Simulation summary

We ran PBEsol+DMFT on an ultrathin sheet of vanadium cadmium bromide (V2CdBr6) (space group No. 12) (number of layers: 2) (remark: not the ground state) and found that its largest lasting moment of a d shell in the paramagnet is 2.994 μB and its largest instantaneous moment of a d shell is 3.077 μB. When the Y-Fe-Al-Ga compound Y2FeAl5Ga (space group No. 107) is calculated with PBEsol+DMFT, the largest lasting moment of a d shell in the paramagnet is 0.819 μB, the largest instantaneous moment of a d shell is 1.777 μB and the mass enhancement of the quasiparticles is 1.571. We ran PBEsol+DMFT on BCrF6Tl (space group No. 1) and found that its largest lasting moment of a d shell in the paramagnet is 3.926 μB and its largest instantaneous moment of a d shell is 3.952 μB. We ran PBEsol+DMFT on the Co-Ni-Cu-Pt compound Co2Ni4CuPt3 (space group No. 5) and found that its largest lasting moment of a d shell in the paramagnet is 1.533 μB, its largest instantaneous moment of a d shell is 1.875 μB and its mass enhancement of the quasiparticles is 2.750. We ran PBEsol+DMFT on an Au dopant on a Ru site (site 4 of 6) in Mo-Ru-Co compound MoRu6Co3 (space group No. 156) (16.7% Au-doped) and found that its largest lasting moment of a d shell in the paramagnet is 0.713 μB and its largest instantaneous moment of a d shell is 1.759 μB. We ran PBEsol+DMFT on a neutral W vacancy (site 1 of 2) in HfW2TiO8 (space group Imm2) (36-atom cell) and found that its largest lasting moment of a d shell in the paramagnet is 0.074 μB and its largest instantaneous moment of a d shell is 1.190 μB. When a (110) slab of Fe-Co-Pt-Ni compound Fe3Co3Pt2Ni2 (space group No. 99) (3.9 Å slab) is calculated with PBEsol+DMFT, the largest lasting moment of a d shell in the paramagnet is 2.707 μB and the largest instantaneous moment of a d shell is 2.869 μB. When Mn4NiAuN2 (space group P-6m2) is calculated with PBEsol+DMFT, the largest lasting moment of a d shell in the paramagnet is 2.741 μB and the largest instantaneous moment of a d shell is 3.135 μB. We ran PBEsol+DMFT on a Pd dopant on a Mg site in antifluorite CMg2 (2.5% Pd-doped) and found that its largest lasting moment of a d shell in the paramagnet is 0.040 μB and its largest instantaneous moment of a d shell is 0.485 μB. We ran PBEsol+DMFT on neutral antisite Fe on the Al sublattice in iron aluminum fluoride (FeAlF6) (space group No. 148) (32-atom simulation cell) and found that its largest lasting moment of a d shell in the paramagnet is 4.810 μB and its largest instantaneous moment of a d shell is 4.827 μB. When an As dopant on a S site (next to 1 Cu, 1 Mn and 2 Zr) in copper manganese zirconium sulfide (CuMnZrS4) (space group No. 74) (substitution level 1/16) is calculated with PBEsol+DMFT, the largest lasting moment of a d shell in the paramagnet is 4.017 μB and the largest instantaneous moment of a d shell is 4.128 μB. When magnesium vanadium germanide (MgVGe) (space group No. 129) is calculated with PBEsol+DMFT, the largest lasting moment of a d shell in the paramagnet is 0.335 μB and the largest instantaneous moment of a d shell is 1.932 μB. When a (001) slab of nickel iron selenide (NiFe2Se4) (space group No. 12) (10.4 Å slab) is calculated with PBEsol+DMFT, the largest lasting moment of a d shell in the paramagnet is 2.616 μB and the largest instantaneous moment of a d shell is 2.858 μB. We ran PBEsol+DMFT on the Mn-Pt compound MnPt5 (space group No. 65) and found that its largest lasting moment of a d shell in the paramagnet is 3.907 μB and its largest instantaneous moment of a d shell is 4.017 μB. When a (001) slab of vanadium nickel germanide (VNiGe) (space group No. 62) (3.5 Å slab) is calculated with PBEsol+DMFT, the largest lasting moment of a d shell in the paramagnet is 0.796 μB, the largest instantaneous moment of a d shell is 2.091 μB and the mass enhancement of the quasiparticles is 1.729. We ran PBEsol+DMFT on Fe substituting for Co in Sr2CoTeO6 (space group P21/c) (1 in 4) and found that its largest lasting moment of a d shell in the paramagnet is 3.791 μB and its largest instantaneous moment of a d shell is 3.819 μB. When Ti substituting for Ba in BaNiO3 (space group P63mc) (1 in 6) is calculated with PBEsol+DMFT, the largest lasting moment of a d shell in the paramagnet is 0.718 μB and the largest instantaneous moment of a d shell is 1.283 μB. We ran PBEsol+DMFT on the Co-Pt-Ni compound Co4PtNi (space group No. 191) and found that its largest lasting moment of a d shell in the paramagnet is 1.158 μB, its largest instantaneous moment of a d shell is 1.739 μB and its mass enhancement of the quasiparticles is 2.866. We ran PBEsol+DMFT on Mn2GaGe (space group I4mm) and found that its largest lasting moment of a d shell in the paramagnet is 3.163 μB and its largest instantaneous moment of a d shell is 3.426 μB. We ran PBEsol+DMFT on manganese tantalum oxide (Mn2Ta2O7) (space group No. 12) (remark: not the ground state) and found that its largest lasting moment of a d shell in the paramagnet is 4.853 μB and its largest instantaneous moment of a d shell is 4.868 μB. We ran PBEsol+DMFT on a (0001) slab of Pd-In compound Pd3In (space group No. 194) (11.3 Å slab) and found that its largest lasting moment of a d shell in the paramagnet is 0.025 μB, its largest instantaneous moment of a d shell is 0.663 μB and its mass enhancement of the quasiparticles is 1.038. When a (110) slab of iridium cobalt germanide (Ir2CoGe4) (space group No. 12) (9.8 Å slab) is calculated with PBEsol+DMFT, the largest lasting moment of a d shell in the paramagnet is 0.175 μB, the largest instantaneous moment of a d shell is 1.373 μB and the mass enhancement of the quasiparticles is 1.112. We ran PBEsol+DMFT on a Ga dopant on a vanadium site in tantalum vanadium oxide (Ta2VO6) (space group No. 136) (substitution level 1/4) (remark: not the ground state) and found that its largest lasting moment of a d shell in the paramagnet is 2.887 μB and its largest instantaneous moment of a d shell is 2.994 μB. When an Al dopant on an As site (site 2 of 3) in lanthanum cobalt copper arsenide (La2Co3CuAs4) (space group No. 115) (12.5% Al-doped) is calculated with PBEsol+DMFT, the largest lasting moment of a d shell in the paramagnet is 0.825 μB and the largest instantaneous moment of a d shell is 1.563 μB. We ran PBEsol+DMFT on Tl2MnCl2Br4 (space group I4/mmm) and found that its largest lasting moment of a d shell in the paramagnet is 3.334 μB and its largest instantaneous moment of a d shell is 3.541 μB. We ran PBEsol+DMFT on holmium palladium silicide (HoPd2Si2) (space group No. 139) and found that its largest lasting moment of a d shell in the paramagnet is 0.010 μB, its largest instantaneous moment of a d shell is 0.751 μB and its mass enhancement of the quasiparticles is 1.013. We ran PBEsol+DMFT on a (10-10) slab of Zr-Co-Al compound Zr2Co3Al (space group No. 194) (4.4 Å slab) and found that its largest lasting moment of a d shell in the paramagnet is 0.726 μB, its largest instantaneous moment of a d shell is 1.549 μB and its mass enhancement of the quasiparticles is 1.594. We ran PBEsol+DMFT on TiCo7Ni (space group Imm2) and found that its largest lasting moment of a d shell in the paramagnet is 0.620 μB, its largest instantaneous moment of a d shell is 1.609 μB and its mass enhancement of the quasiparticles is 1.922. We ran PBEsol+DMFT on manganese cobalt indium nitride (MnCo2InN) (space group No. 10) (remark: not the ground state) and found that its largest lasting moment of a d shell in the paramagnet is 2.979 μB and its largest instantaneous moment of a d shell is 3.258 μB. When neutral antisite vanadium on the Mg sublattice in magnesium vanadium oxide (Mg3VO4) (space group No. 221) (32-atom simulation cell) is calculated with PBEsol+DMFT, the largest lasting moment of a d shell in the paramagnet is 2.909 μB and the largest instantaneous moment of a d shell is 2.987 μB. When a (010) slab of Nb-W compound NbW (space group No. 65) (4.5 Å slab) is calculated with PBEsol+DMFT, the largest lasting moment of a d shell in the paramagnet is 0.130 μB, the largest instantaneous moment of a d shell is 1.741 μB and the mass enhancement of the quasiparticles is 1.066. When TiCu2 (space group Fd-3m) is calculated with PBEsol+DMFT, the largest lasting moment of a d shell in the paramagnet is 0.956 μB and the largest instantaneous moment of a d shell is 1.857 μB.